Within r²SCAN, AlFeNiTi (F-43m, No. 216) is found to have a log moment slope with log volume of 2.51 and a hydrostatic bulk modulus of 166 GPa.
Ga3Zn (P4/mmm, No. 123) was studied in r²SCAN, where its electrons per atom (filled shells, Zn 3d) equals 10, its band centre from the Fermi level (filled shells, Zn 3d) equals -7.73 eV, its electrons per atom (filled shells, Ga 4s) equals 1.2, its band centre from the Fermi level (filled shells, Ga 4s) equals -5.69 eV, its electrons per atom (filled shells, Ga 4p) equals 2.1 and its band centre from the Fermi level (filled shells, Ga 4p) equals -4.34 eV.
Within r²SCAN, Au3LaPd2 (Imm2, No. 44) is found to have an absorption of a small sphere in water (400 to 700 nm) of 15 μm²/μm³ and an absorption of a small sphere in water (700 to 1350 nm) of 3.4 μm²/μm³.
Within r²SCAN, N6TiZr5 (C2/m, No. 12) is found to have a nearest neighbours (Ti–N) of 2.22 Å and a nearest neighbours (Zr–N) of 2.26 Å.
BaCo3NiO8 (R-3m, No. 166) was studied in r2SCAN+U, where its bulk over shear modulus equals 1.72, its longitudinal sound speed equals 5.28 km/s, its transverse sound speed equals 3.02 km/s, its mean sound speed equals 3.36 km/s, its Debye temperature equals 419 K and its minimum lattice thermal conductivity equals 1.1 W/(m K).
Within r2SCAN+rVV10, C4H14Na2O9S4 (Pc) is found to have a hole mass (along c) of 6.8 m_e.
Within r²SCAN, AlNi2Tb2 (Immm, No. 71) is found to have an absorption of a small sphere in water (400 to 700 nm) of 18 μm²/μm³ and an absorption of a small sphere in water (700 to 1350 nm) of 5.2 μm²/μm³.
Within r²SCAN, Y2RhPdGa4 (Amm2) is found to have a colour CIELAB (L*) of 77, a colour CIELAB (a*) of 1, a colour CIELAB (b*) of 6 and a colour CIELAB (C*) of 6.